1. glassy Ga12As33Te24Se31: r2SCAN+rVV10 (remark: a learned potential made the glass) harmonic lattice specific heat C_V at 500 K 0.278 J g⁻¹ K⁻¹, harmonic lattice specific heat C_V at 600 K 0.280 J g⁻¹ K⁻¹
2. glassy As27Se43S30: r2SCAN+rVV10 (remark: a learned potential made the glass) harmonic lattice specific heat C_V at 500 K 0.380 J g⁻¹ K⁻¹, harmonic lattice specific heat C_V at 600 K 0.383 J g⁻¹ K⁻¹
3. glassy Si74H26 (at.%, mass density 2.096 g cm⁻³): r2SCAN+rVV10 (remark: a learned potential made the glass) harmonic lattice specific heat C_V at 500 K 0.973 J g⁻¹ K⁻¹, harmonic lattice specific heat C_V at 600 K 1.01 J g⁻¹ K⁻¹
4. glassy Si0.58Al0.3Zr0.12O1.023N0.551: r2SCAN+rVV10 (remark: a learned potential made the glass) harmonic lattice specific heat C_V at 100 K 0.200 J g⁻¹ K⁻¹, harmonic lattice specific heat C_V at 150 K 0.343 J g⁻¹ K⁻¹, harmonic lattice specific heat C_V at 200 K 0.468 J g⁻¹ K⁻¹, harmonic lattice specific heat C_V at 250 K 0.573 J g⁻¹ K⁻¹, harmonic lattice specific heat C_V at 300 K 0.659 J g⁻¹ K⁻¹, harmonic lattice specific heat C_V at 400 K 0.786 J g⁻¹ K⁻¹
5. glassy Al0.5Si0.5O1.597N0.102: r2SCAN+rVV10 (remark: a learned potential made the glass) harmonic lattice specific heat C_V at 500 K 0.991 J g⁻¹ K⁻¹, harmonic lattice specific heat C_V at 600 K 1.05 J g⁻¹ K⁻¹
6. glassy Ge11As40Te49: r2SCAN+rVV10 (remark: a learned potential made the glass) harmonic lattice specific heat C_V at 100 K 0.187 J g⁻¹ K⁻¹, harmonic lattice specific heat C_V at 150 K 0.216 J g⁻¹ K⁻¹, harmonic lattice specific heat C_V at 200 K 0.229 J g⁻¹ K⁻¹, harmonic lattice specific heat C_V at 250 K 0.235 J g⁻¹ K⁻¹, harmonic lattice specific heat C_V at 300 K 0.239 J g⁻¹ K⁻¹, harmonic lattice specific heat C_V at 400 K 0.243 J g⁻¹ K⁻¹
7. glassy Si0.78Zr0.22O0.706N0.863: r2SCAN+rVV10 (remark: a learned potential made the glass) harmonic lattice specific heat C_V at 500 K 0.782 J g⁻¹ K⁻¹, harmonic lattice specific heat C_V at 600 K 0.832 J g⁻¹ K⁻¹
8. glassy (SiO2)0.596(MgO)0.34(Al2O3)0.064: r2SCAN+rVV10 (remark: a learned potential made the glass) harmonic lattice specific heat C_V at 100 K 0.271 J g⁻¹ K⁻¹, harmonic lattice specific heat C_V at 150 K 0.439 J g⁻¹ K⁻¹, harmonic lattice specific heat C_V at 200 K 0.579 J g⁻¹ K⁻¹, harmonic lattice specific heat C_V at 250 K 0.693 J g⁻¹ K⁻¹, harmonic lattice specific heat C_V at 300 K 0.786 J g⁻¹ K⁻¹, harmonic lattice specific heat C_V at 400 K 0.920 J g⁻¹ K⁻¹
9. glassy Al0.42Si0.36Hf0.22O1.28N0.34: r2SCAN+rVV10 (remark: a learned potential made the glass) harmonic lattice specific heat C_V at 100 K 0.164 J g⁻¹ K⁻¹, harmonic lattice specific heat C_V at 150 K 0.268 J g⁻¹ K⁻¹, harmonic lattice specific heat C_V at 200 K 0.357 J g⁻¹ K⁻¹, harmonic lattice specific heat C_V at 250 K 0.430 J g⁻¹ K⁻¹, harmonic lattice specific heat C_V at 300 K 0.490 J g⁻¹ K⁻¹, harmonic lattice specific heat C_V at 400 K 0.574 J g⁻¹ K⁻¹
10. glassy Sb57Te43: r2SCAN+rVV10 (remark: a learned potential made the glass) harmonic lattice specific heat C_V at 100 K 0.170 J g⁻¹ K⁻¹, harmonic lattice specific heat C_V at 150 K 0.185 J g⁻¹ K⁻¹, harmonic lattice specific heat C_V at 200 K 0.192 J g⁻¹ K⁻¹, harmonic lattice specific heat C_V at 250 K 0.195 J g⁻¹ K⁻¹, harmonic lattice specific heat C_V at 300 K 0.197 J g⁻¹ K⁻¹, harmonic lattice specific heat C_V at 400 K 0.198 J g⁻¹ K⁻¹
11. non-crystalline Zr67Co33: r2SCAN (remark: a learned potential made the glass) harmonic lattice specific heat C_V at 500 K 0.305 J g⁻¹ K⁻¹, harmonic lattice specific heat C_V at 600 K 0.306 J g⁻¹ K⁻¹
12. glassy Si57B43 (at.%, mass density 2.171 g cm⁻³): r2SCAN+rVV10 (remark: a learned potential made the glass) harmonic lattice specific heat C_V at 100 K 0.289 J g⁻¹ K⁻¹, harmonic lattice specific heat C_V at 150 K 0.487 J g⁻¹ K⁻¹, harmonic lattice specific heat C_V at 200 K 0.645 J g⁻¹ K⁻¹, harmonic lattice specific heat C_V at 250 K 0.765 J g⁻¹ K⁻¹, harmonic lattice specific heat C_V at 300 K 0.855 J g⁻¹ K⁻¹, harmonic lattice specific heat C_V at 400 K 0.974 J g⁻¹ K⁻¹
13. glassy (TiO2)0.718(Ta2O5)0.237(Lu2O3)0.045: r2SCAN+rVV10 (remark: a learned potential made the glass) harmonic lattice specific heat C_V at 500 K 0.492 J g⁻¹ K⁻¹, harmonic lattice specific heat C_V at 600 K 0.511 J g⁻¹ K⁻¹
14. non-crystalline Ni56Ir28P16: r2SCAN (remark: a learned potential made the glass) harmonic lattice specific heat C_V at 500 K 0.264 J g⁻¹ K⁻¹, harmonic lattice specific heat C_V at 600 K 0.266 J g⁻¹ K⁻¹
15. amorphous Si55Sr24Na21 oxide: r2SCAN+rVV10 (remark: a learned potential made the glass) harmonic lattice specific heat C_V at 100 K 0.286 J g⁻¹ K⁻¹, harmonic lattice specific heat C_V at 150 K 0.411 J g⁻¹ K⁻¹, harmonic lattice specific heat C_V at 200 K 0.506 J g⁻¹ K⁻¹, harmonic lattice specific heat C_V at 250 K 0.582 J g⁻¹ K⁻¹, harmonic lattice specific heat C_V at 300 K 0.643 J g⁻¹ K⁻¹, harmonic lattice specific heat C_V at 400 K 0.732 J g⁻¹ K⁻¹
16. glassy (SiO2)0.884(Al2O3)0.053(MgO)0.063: r2SCAN+rVV10 (remark: a learned potential made the glass) harmonic lattice specific heat C_V at 500 K 0.979 J g⁻¹ K⁻¹, harmonic lattice specific heat C_V at 600 K 1.04 J g⁻¹ K⁻¹
17. glassy (HfO2)0.647(Al2O3)0.116(ZrO2)0.197(Nb2O5)0.04: r2SCAN+rVV10 (remark: a learned potential made the glass) harmonic lattice specific heat C_V at 100 K 0.133 J g⁻¹ K⁻¹, harmonic lattice specific heat C_V at 150 K 0.205 J g⁻¹ K⁻¹, harmonic lattice specific heat C_V at 200 K 0.263 J g⁻¹ K⁻¹, harmonic lattice specific heat C_V at 250 K 0.307 J g⁻¹ K⁻¹, harmonic lattice specific heat C_V at 300 K 0.340 J g⁻¹ K⁻¹, harmonic lattice specific heat C_V at 400 K 0.382 J g⁻¹ K⁻¹
18. glassy (SiO2)0.65(MgO)0.35: r2SCAN+rVV10 (remark: a learned potential made the glass) harmonic lattice specific heat C_V at 500 K 1.01 J g⁻¹ K⁻¹, harmonic lattice specific heat C_V at 600 K 1.06 J g⁻¹ K⁻¹
19. glassy Si0.92Mg0.08O1.469N0.301: r2SCAN+rVV10 (remark: a learned potential made the glass) harmonic lattice specific heat C_V at 500 K 0.975 J g⁻¹ K⁻¹, harmonic lattice specific heat C_V at 600 K 1.04 J g⁻¹ K⁻¹
20. glassy (In2O3)0.667(ZrO2)0.2(HfO2)0.133: r2SCAN+rVV10 (remark: a learned potential made the glass) harmonic lattice specific heat C_V at 100 K 0.162 J g⁻¹ K⁻¹, harmonic lattice specific heat C_V at 150 K 0.235 J g⁻¹ K⁻¹, harmonic lattice specific heat C_V at 200 K 0.291 J g⁻¹ K⁻¹, harmonic lattice specific heat C_V at 250 K 0.331 J g⁻¹ K⁻¹, harmonic lattice specific heat C_V at 300 K 0.360 J g⁻¹ K⁻¹, harmonic lattice specific heat C_V at 400 K 0.395 J g⁻¹ K⁻¹
21. amorphous Si51B34Ge15 oxide: r2SCAN+rVV10 (remark: a learned potential made the glass; the cells have voids) harmonic lattice specific heat C_V at 500 K 0.928 J g⁻¹ K⁻¹, harmonic lattice specific heat C_V at 600 K 0.994 J g⁻¹ K⁻¹
22. glassy Ge24Sb40Se36: r2SCAN+rVV10 (remark: a learned potential made the glass) harmonic lattice specific heat C_V at 100 K 0.197 J g⁻¹ K⁻¹, harmonic lattice specific heat C_V at 150 K 0.228 J g⁻¹ K⁻¹, harmonic lattice specific heat C_V at 200 K 0.242 J g⁻¹ K⁻¹, harmonic lattice specific heat C_V at 250 K 0.249 J g⁻¹ K⁻¹, harmonic lattice specific heat C_V at 300 K 0.253 J g⁻¹ K⁻¹, harmonic lattice specific heat C_V at 400 K 0.258 J g⁻¹ K⁻¹
23. glassy Ge5P15Te45S35: r2SCAN+rVV10 (remark: a learned potential made the glass; the alloy has partly unmixed) harmonic lattice specific heat C_V at 500 K 0.313 J g⁻¹ K⁻¹, harmonic lattice specific heat C_V at 600 K 0.316 J g⁻¹ K⁻¹
24. non-crystalline Ni64Si36: r2SCAN (remark: a learned potential made the glass; some cells are partly ordered) harmonic lattice specific heat C_V at 500 K 0.500 J g⁻¹ K⁻¹, harmonic lattice specific heat C_V at 600 K 0.507 J g⁻¹ K⁻¹
25. amorphous Sb35Ge7Te58: r2SCAN+rVV10 (remark: a learned potential made the glass) harmonic lattice specific heat C_V at 500 K 0.203 J g⁻¹ K⁻¹, harmonic lattice specific heat C_V at 600 K 0.204 J g⁻¹ K⁻¹
26. glassy (SiO2)0.689(Al2O3)0.093(CaO)0.109(GeO2)0.109: r2SCAN+rVV10 (remark: a learned potential made the glass) harmonic lattice specific heat C_V at 100 K 0.263 J g⁻¹ K⁻¹, harmonic lattice specific heat C_V at 150 K 0.405 J g⁻¹ K⁻¹, harmonic lattice specific heat C_V at 200 K 0.523 J g⁻¹ K⁻¹, harmonic lattice specific heat C_V at 250 K 0.621 J g⁻¹ K⁻¹, harmonic lattice specific heat C_V at 300 K 0.701 J g⁻¹ K⁻¹, harmonic lattice specific heat C_V at 400 K 0.822 J g⁻¹ K⁻¹
27. glassy Ge43As9Te25Se23: r2SCAN+rVV10 (remark: a learned potential made the glass) harmonic lattice specific heat C_V at 500 K 0.279 J g⁻¹ K⁻¹, harmonic lattice specific heat C_V at 600 K 0.280 J g⁻¹ K⁻¹
28. glassy B38C31N20H11 (at.%, mass density 3.148 g cm⁻³): r2SCAN+rVV10 (remark: a learned potential made the glass; the glass is under strong stress) harmonic lattice specific heat C_V at 500 K 1.36 J g⁻¹ K⁻¹, harmonic lattice specific heat C_V at 600 K 1.56 J g⁻¹ K⁻¹
29. glassy (In2O3)0.695(WO3)0.305: r2SCAN+rVV10 (remark: a learned potential made the glass) harmonic lattice specific heat C_V at 100 K 0.160 J g⁻¹ K⁻¹, harmonic lattice specific heat C_V at 150 K 0.228 J g⁻¹ K⁻¹, harmonic lattice specific heat C_V at 200 K 0.280 J g⁻¹ K⁻¹, harmonic lattice specific heat C_V at 250 K 0.318 J g⁻¹ K⁻¹, harmonic lattice specific heat C_V at 300 K 0.345 J g⁻¹ K⁻¹, harmonic lattice specific heat C_V at 400 K 0.380 J g⁻¹ K⁻¹
30. glassy Si0.8B0.2O0.271N1.086: r2SCAN+rVV10 (remark: a learned potential made the glass) harmonic lattice specific heat C_V at 500 K 0.998 J g⁻¹ K⁻¹, harmonic lattice specific heat C_V at 600 K 1.08 J g⁻¹ K⁻¹
31. glassy (SnO2)0.75(Ga2O3)0.19(ZnO)0.06: r2SCAN+rVV10 (remark: a learned potential made the glass) harmonic lattice specific heat C_V at 100 K 0.165 J g⁻¹ K⁻¹, harmonic lattice specific heat C_V at 150 K 0.250 J g⁻¹ K⁻¹, harmonic lattice specific heat C_V at 200 K 0.317 J g⁻¹ K⁻¹, harmonic lattice specific heat C_V at 250 K 0.368 J g⁻¹ K⁻¹, harmonic lattice specific heat C_V at 300 K 0.405 J g⁻¹ K⁻¹, harmonic lattice specific heat C_V at 400 K 0.453 J g⁻¹ K⁻¹
32. glassy (Ta2O5)0.429(SiO2)0.571: r2SCAN+rVV10 (remark: a learned potential made the glass) harmonic lattice specific heat C_V at 500 K 0.442 J g⁻¹ K⁻¹, harmonic lattice specific heat C_V at 600 K 0.463 J g⁻¹ K⁻¹